Simulation summary

Q: What does r2SCAN+rVV10 give for Va_{Mg}[0] in HgMg₂Se₃ (Cmc2₁) (μ_Mg at the Mg-rich limit)?
A: The energy of formation is 4.9 eV.

Task: estimate the DFT (r2SCAN) result for γ-AgMgSb.
Answer: enthalpy of formation -0.3 eV per atom

Task: estimate the DFT (r2SCAN) result for the (11-22) surface of Th2RuAl3 (P63/mmc).
Answer: γ_surf 1.4 J m⁻²

Q: What does r2SCAN+rVV10 give for the (310) surface of Nb3Te (Pm-3n)?
A: The γ_surf is 2.2 J m⁻².

Q: What does DFT (r2SCAN) give for Tb₂C₃N₆ (C2/m) (remark: 4f moments left out)?
A: The total magnetic moment per atom is 0.0 μ_B/atom.

Q: What does DFT (r2SCAN) give for Cd₂Ag₃Sr₃ (Cmcm)?
A: The calculated density is 5.89 g cm⁻³, the formation energy with respect to competing phases is 13 meV atom⁻¹, the cohesive energy Ec is 2.33 eV per atom and the electronic density of states at the Fermi level N(EF) is 0.58 per eV per atom.

Q: What does DFT (r2SCAN) give for the (10-11) surface of Lu5Ga3 (P63/mcm)?
A: The workfunction is 3.2 eV.

Q: What does DFT (r2SCAN) give for TaTe₄ (P4/ncc)?
A: The calculated Eg is 0.0 eV.
As measured, TaTe4 (phase not stated) has a band gap of 0 eV (metallic, no gap).

Task: estimate the r2SCAN+rVV10 result for GaNa₆As₃ (P-1).
Answer: enthalpy of formation -0.6 eV per atom

Q: What does DFT (r2SCAN) give for Tb₅GeTe₅ (C2/m)?
A: The calculated density is 7.27 g cm⁻³, the formation energy with respect to competing phases is -2 meV atom⁻¹ and the electronic density of states at the Fermi level N(EF) is 0.22 per eV per atom.

Task: estimate the DFT (r2SCAN) result for the (100) Sc₃MnZn₄Ag₈F₂₈ surface (Pm).
Answer: γ_surf 0.5 J m⁻²

Task: estimate the hybrid DFT (HSE06) result for HfNdSbO₆ (P312).
Answer: enthalpy of formation -2.8 eV per atom